Cd4HgSe5 (I-4m2), +3% biaxial strain in the (100) plane, other dimensions held by DFT-PBEsol → calculated band gap E_g 0.00 eV
Nb5Mo3 (R32) by DFT-PBEsol → average volume per atom 17.0 Å3/atom
ordered Zr0.2Ti0.8N (R-3m), +1.6% biaxial strain in the (0001) plane by DFT (LDA) → strain component in the direction normal to (0001) -1.228 %
Fe4C (Pm-3m), on the lattice of Fe4N by DFT-PBEsol → net magnetic moment μ 1.57 μB/atom
ordered ZnGeAs0.5P1.5 (C2), at 1.5 GPa by HSE06@PBE → calculated smallest valence-to-conduction band gap at the same k-point 1.992 eV
Y3GaN4 (R-3m) by B3LYP → calculated band gap E_g 2.12 eV
Al4Zr2C5 (R-3m), -1.5% biaxial strain in the (0001) plane by PET-MAD-S 1.6 (machine-learned potential) → elastic strain energy 7.914 meV per atom, mean in-plane normal stress in the tension-positive convention -7.199 GPa
NdYLu2O6 (R32) by SevenNet-l3i5+D3(BJ) (machine-learned potential) → ΔH_f -3.54 eV per atom
niningerite (magnesium sulfide) by DFT-r2SCAN → hole eff. mass (directional harmonic avg.) 0.528 m₀
ordered PtGe0.5Si0.5 (Pmc21) by PW91 → DOS near E_F (about ±0.2 eV) 0.246 states/eV per atom
lithium bismuthide (Li3Bi) (P63/mmc), +1.6% uniaxial strain along [11-20] by DFT (LDA) → calculated band gap E_g 0.31 eV; vs experiment: unstrained Li3Bi (Fm-3m): band gap = 0.7 eV (thermal gap)
ordered HgS0.2Te0.8 (R3m) by DFT-PBEsol → average volume per atom 32.7 Å3/atom
ordered PbHf0.5Ti0.5S3 (Pmm2) by DFT-PBEsol → calculated smallest valence-to-conduction band gap at the same k-point 1.007 eV
FeSiAs (F-43m) by DFT-PBEsol → mass density 6.319 g/cc, nearest-neighbor distance averaged over all atoms 2.384 angstrom, cell parameter a 5.507 angstrom, mean bond length between the Fe site and its 8 nearest neighbours 2.384 angstrom
ordered Ga0.2Al0.8As0.8Sb0.2 (R3m), -1.6% biaxial strain in the (0001) plane by GFN1-xTB (tight binding) → average volume per atom 22.4 Å3/atom
BiSbSeTe2 (R3m) by PBE+D3(BJ) → lowest optical phonon frequency at Γ (imaginary shown as negative) 45.40 cm-1
yttrium orthoaluminate (YAlO3) (Cm) by DFT-PBE → conduction-band effective mass 0.65 m₀
PdNiSi2 (Pmn21) by DFT-PBE → DOS at E_F 0.297 states/eV per atom
Ba2ZrSnO6 (P4/mmm), on the lattice of Pb2ZrSnO6 by DFT-PBE → nearest-neighbor distance averaged over all atoms 2.244 angstrom, mean bond length between the Ba site and its 12 nearest neighbours 2.938 angstrom
TiW3 (P2/m), +0.75% uniaxial strain along [001] by PET-MAD-S 1.6 (machine-learned potential) → elastic strain energy 0.669 meV per atom, uniaxial stress σ (positive in tension) 1.812 GPa
half-Heusler ScPtSb (F-43m) by GW (G0W0 from PBE) → calculated smallest valence-to-conduction band gap at the same k-point 0.725 eV
ordered Mo0.5W0.5S1.5Se0.5, nanosheet by DFT-PBE → calculated smallest valence-to-conduction band gap at the same k-point 1.671 eV
HfPtSi (Pnma), +3% uniaxial strain along [001] by DFT-PBEsol → distance from silicon to the furthest atom in its first coordination sphere 2.823 angstrom, average strain perpendicular to the loading direction -0.852 %
CaCo4O8 (R-3m), -1% uniaxial strain along [0001] by DFT-PBEsol (remark: doubtful: the average over energy may be far from the value at the Fermi level itself, and can even change the other way) → spin polarization near E_F -60.84 %
ordered In0.5GaAl0.5Se3 (Cm) by DFT-PBE → conduction-band effective mass 0.16 m₀
cubic perovskite SrNbO3 (Pm-3m), +1% biaxial strain in the (001) plane by PET-MAD-S 1.6 (machine-learned potential) → elastic strain energy 3.213 meV per atom, mean in-plane normal stress in the tension-positive convention 3.830 GPa
CuBrCl (Imm2) by rev-vdW-DF2 → average volume per atom 25.8 Å3/atom
KLaNbRuO6 (F-43m), +3% uniaxial strain along [111] by DFT-PBEsol → DOS near E_F (about ±0.2 eV) 0.351 states/eV per atom, largest local magnetic moment (spin contribution) 0.664 μB, elastic strain energy 2.890 meV per atom, uniaxial stress σ (positive in tension) 3.133 GPa
Al2SeS, sheet by DFT-PBE → hole eff. mass (directional harmonic avg.) 2.628 m₀
tungsten diselenide (WSe2), nanosheet, -1% biaxial strain in its plane by DFT-PBEsol → elastic strain energy 3.085 meV per atom, mean normal membrane stress (tension positive) -1.599 N/m
zirconium monochloride (ZrCl), nanosheet, +0.8% biaxial strain in its plane by DFT-PBEsol → electron work function 3.83 eV
ordered Cd0.5Hg0.5Se0.25Te0.75 (R3m), +1.5% biaxial strain in the (0001) plane by PBE+D3 (remark: doubtful: the gap is so narrow that the bands may be crossed or inverted) → calculated band gap E_g 0.02 eV